Computed values

formula & space group & method & K$_{0}$ [GPa] \\
\hline
SrPd3Pt2 & Cmmm & MACE-MPA-0 (machine-learned potential) & 116 \\